DFT results

* Hf1 Mg1 Pd1 [P4/nmm]: r2SCAN meta-GGA reflectance (450 nm) 60 %, reflectance (550 nm) 57 %, reflectance (633 nm) 52 %, reflectance (650 nm) 51 %
* Sn3 Ti2 Zr3 [P6_3/mcm]: r2SCAN meta-GGA reflectance (450 nm) 47 %, reflectance (550 nm) 54 %, reflectance (633 nm) 56 %, reflectance (650 nm) 56 %
* MgNiRuP2 [I-4m2]: r2SCAN meta-GGA reflectance (450 nm) 40 %, reflectance (550 nm) 45 %, reflectance (633 nm) 54 %, reflectance (650 nm) 56 %
* Br12 Rb3 Sn4 [Im-3]: r2SCAN+rVV10 reflectance (450 nm) 23 %, reflectance (550 nm) 21 %, reflectance (633 nm) 15 %, reflectance (650 nm) 14 %
* Ag1 Au4 Hf1 [C2/m]: r2SCAN meta-GGA reflectance (450 nm) 48 %, reflectance (550 nm) 43 %, reflectance (633 nm) 42 %, reflectance (650 nm) 42 %
* Sc6ZnBi2 [P-62m]: r2SCAN meta-GGA reflectance (450 nm) 38 %, reflectance (550 nm) 40 %, reflectance (633 nm) 45 %, reflectance (650 nm) 45 %
* Al1 O1 Sc3 [Cmcm]: r2SCAN meta-GGA reflectance (450 nm) 42 %, reflectance (550 nm) 42 %, reflectance (633 nm) 45 %, reflectance (650 nm) 46 %
* C2 N1 O3 Zr6 [C2/m]: r2SCAN meta-GGA reflectance (450 nm) 61 %, reflectance (550 nm) 69 %, reflectance (633 nm) 72 %, reflectance (650 nm) 73 %
* H1 V2 [C2/m]: r2SCAN meta-GGA reflectance (450 nm) 55 %, reflectance (550 nm) 55 %, reflectance (633 nm) 55 %, reflectance (650 nm) 55 %
* Ca3 Cu2 Ni2 P4 [P-3m1]: r2SCAN meta-GGA reflectance (450 nm) 31 %, reflectance (550 nm) 34 %, reflectance (633 nm) 41 %, reflectance (650 nm) 43 %
* Ba1 Ge2 Sn2 [I4/mmm]: r2SCAN meta-GGA reflectance (450 nm) 62 %, reflectance (550 nm) 63 %, reflectance (633 nm) 63 %, reflectance (650 nm) 63 %
* As2 Pt1 Zr6 [P-62m]: r2SCAN meta-GGA reflectance (450 nm) 52 %, reflectance (550 nm) 57 %, reflectance (633 nm) 57 %, reflectance (650 nm) 58 %
* La2 P3 Sc1 [P-3m1]: r2SCAN meta-GGA reflectance (450 nm) 35 %, reflectance (550 nm) 35 %, reflectance (633 nm) 36 %, reflectance (650 nm) 36 %
* Ba1 Ge3 Ni5 [Cmcm]: r2SCAN meta-GGA reflectance (450 nm) 49 %, reflectance (550 nm) 53 %, reflectance (633 nm) 59 %, reflectance (650 nm) 60 %
* Pt5 Sc1 Sn5 Zr4 [R3m]: r2SCAN meta-GGA reflectance (450 nm) 55 %, reflectance (550 nm) 50 %, reflectance (633 nm) 44 %, reflectance (650 nm) 43 %
* Ba2 In2 Sn7 [C2/m]: r2SCAN meta-GGA reflectance (450 nm) 60 %, reflectance (550 nm) 58 %, reflectance (633 nm) 59 %, reflectance (650 nm) 59 %
* Si6 Sr1 Y2 [P6/mmm]: r2SCAN meta-GGA reflectance (450 nm) 61 %, reflectance (550 nm) 67 %, reflectance (633 nm) 71 %, reflectance (650 nm) 72 %
* Fe1 Ga2 Rh4 Zn1 [P4/mmm]: r2SCAN meta-GGA reflectance (450 nm) 54 %, reflectance (550 nm) 55 %, reflectance (633 nm) 54 %, reflectance (650 nm) 53 %
* Cu1 Rh2 Sc1 [P4/mmm]: r2SCAN meta-GGA reflectance (450 nm) 56 %, reflectance (550 nm) 55 %, reflectance (633 nm) 51 %, reflectance (650 nm) 51 %
* LaFeSiN [P4/nmm]: r2SCAN meta-GGA reflectance (450 nm) 37 %, reflectance (550 nm) 38 %, reflectance (633 nm) 38 %, reflectance (650 nm) 38 %
* Ge2 Sc5 Sn2 [Cmce]: r2SCAN meta-GGA reflectance (450 nm) 45 %, reflectance (550 nm) 43 %, reflectance (633 nm) 46 %, reflectance (650 nm) 46 %
* In1 Pd8 Si2 [C2/m]: r2SCAN meta-GGA reflectance (450 nm) 49 %, reflectance (550 nm) 56 %, reflectance (633 nm) 61 %, reflectance (650 nm) 62 %
* Mg11 Pt1 Sr1 [C2/m]: r2SCAN meta-GGA reflectance (450 nm) 75 %, reflectance (550 nm) 76 %, reflectance (633 nm) 77 %, reflectance (650 nm) 78 %
* Ga1 Hf5 Sn3 [P6_3/mcm]: r2SCAN meta-GGA reflectance (450 nm) 46 %, reflectance (550 nm) 50 %, reflectance (633 nm) 49 %, reflectance (650 nm) 50 %
* Ag1 Nb3 [Cmmm]: r2SCAN meta-GGA reflectance (450 nm) 56 %, reflectance (550 nm) 64 %, reflectance (633 nm) 66 %, reflectance (650 nm) 66 %
* PaRuIn [C2/m]: r2SCAN meta-GGA reflectance (450 nm) 50 %, reflectance (550 nm) 48 %, reflectance (633 nm) 50 %, reflectance (650 nm) 52 %
* ordered ZrIn0.8Al0.2 [P4/mmm]: r2SCAN meta-GGA reflectance (450 nm) 46 %, reflectance (550 nm) 45 %, reflectance (633 nm) 48 %, reflectance (650 nm) 49 %
* HfZr9In2 [P4/mmm]: r2SCAN meta-GGA reflectance (450 nm) 54 %, reflectance (550 nm) 57 %, reflectance (633 nm) 60 %, reflectance (650 nm) 61 %
* Cu2 Ga9 La3 [Immm]: r2SCAN meta-GGA reflectance (450 nm) 60 %, reflectance (550 nm) 59 %, reflectance (633 nm) 61 %, reflectance (650 nm) 61 %
* Mg2Pd3Au4 [C2/m]: r2SCAN meta-GGA reflectance (450 nm) 52 %, reflectance (550 nm) 56 %, reflectance (633 nm) 61 %, reflectance (650 nm) 62 %
* In2 Nb1 Zr3 [Cmmm]: r2SCAN meta-GGA reflectance (450 nm) 54 %, reflectance (550 nm) 55 %, reflectance (633 nm) 56 %, reflectance (650 nm) 56 %
* Ge1 Nb1 Sb1 [P4/nmm]: r2SCAN meta-GGA reflectance (450 nm) 54 %, reflectance (550 nm) 50 %, reflectance (633 nm) 49 %, reflectance (650 nm) 49 %